Calculated properties

Formula; Space group; Case; Functional; Remark; Result
diamond cubic Si; Fd-3m; Ga on Si's site next to S on Si's site, net spin 0 μB at charge +1 and 1 μB at charge 0; HSE; -; "configuration coordinate displacement ΔQ for the +1/0 transition 0.88 amu^½ Å; ΔR_max between charge states +1 and 0 0.07 Å"
monoclinic HfO2; P21/c; W on Hf's site next to a vacancy of Hf, net spin 2 μB at charge +2 and 1 μB at charge +1; HSE; "the same atoms are lower as another defect; the pair isn't bound at some charges"; "configuration coordinate displacement ΔQ for the +2/+1 transition 3.80 amu^½ Å; ΔR_max between charge states +2 and +1 0.29 Å"
4H-silicon carbide; -; vacancy–phosphorus defect pair (V_C–P_Si), kk configuration on the C and Si sublattices, M = 0 μ_B (q = +1) and 1 μ_B (q = 0), metastable structure at q = +1; HISS; -; "configuration coordinate displacement ΔQ for the +1/0 transition 1.81 amu^½ Å; ΔR_max between charge states +1 and 0 0.20 Å"
wurtzite GaN; P63mc; Al on Ga's site next to Li on Ga's site, net spin 3 μB at charge +1 and 2 μB at charge 0; HISS; "the same atoms are lower as another defect; the spin is unsure"; "configuration coordinate displacement ΔQ for the +1/0 transition 1.96 amu^½ Å; ΔR_max between charge states +1 and 0 0.16 Å"
InGaZnO4 (IGZO); P2/m; vacancy–aluminum defect pair (V_Zn–Al_Ga), ordered-cation model, N↑ − N↓ equivalent to 1 μB at q = +1 and 0 μB at q = 0; HSE; one charge is never the lowest (negative U); "configuration coordinate displacement ΔQ for the +1/0 transition 3.23 amu^½ Å; ΔR_max between charge states +1 and 0 0.28 Å"
α-Al2O3; R-3c; La on Al's site next to a vacancy of O, net spin 0 μB at charge +2 and 1 μB at charge +1, in a metastable form at charge +2; HISS; -; "configuration coordinate displacement ΔQ for the +2/+1 transition 2.29 amu^½ Å; ΔR_max between charge states +2 and +1 0.19 Å"
quartz (silica); P3_221; oxygen–zirconium defect pair (O_i–Zr_Si), net spin moment: 1 μB for charge +1, 0 μB for charge 0; HSE; it has rearranged away from the named sites; "configuration coordinate displacement ΔQ for the +1/0 transition 12.50 amu^½ Å; ΔR_max between charge states +1 and 0 1.14 Å"
β-gallium oxide; C2/m; vacancy–sulfur defect pair (V_O–S_O), first O site 3-coordinate by Ga, mean 1.91 Å, second O site 4-coordinate by Ga, mean 2.01 Å, spin-only moments 0 μB (charge +2) and 1 μB (charge +1), charge +1 in a higher-lying local minimum; HISS; one charge is never the lowest (negative U); "configuration coordinate displacement ΔQ for the +2/+1 transition 3.06 amu^½ Å; ΔR_max between charge states +2 and +1 0.18 Å"